Compound	Symmetry	Functional	Calculated band gap [eV]
tetragonal intermetallic ZrInAl₂	No. 123	DFT-r2SCAN	0.0
rhombohedral Tl₂BaO₂ (thallium barium oxide)	No. 166	DFT-HSE06	2.4
tetragonal K₂PaTaO₆ (potassium protactinium tantalum oxide)	No. 99	DFT-HSE06	4.9
monoclinic CaLaAuSe₃ (calcium lanthanum gold selenide)	No. 11	DFT-HSE06	0.6
rhombohedral TlPtF₆ (thallium platinum fluoride)	No. 148	DFT-HSE06	2.3
cubic AgMnO₃ (silver manganese oxide)	No. 204	DFT-HSE06	0.0
triclinic CuOs₂F₁₂ (copper osmium fluoride)	No. 2	DFT-HSE06	3.4
monoclinic TlCr₄VS₈ (thallium chromium vanadium sulfide)	No. 8	DFT-HSE06	2.0
Fe2NbTe3	P21/m	DFT-HSE06	0.0
triclinic TlNpH₂Cl₈	No. 2	DFT-HSE06	2.6
rhombohedral CoZrF₆ (cobalt zirconium hexafluoride)	No. 166	DFT-HSE06	5.0
FrAgF3	I4/mcm	DFT-r2SCAN	0.3